DFT results

* InAl3Sb4 (P-43m): G0W0 with spin-orbit coupling computed VBM–CBM gap 1.46 eV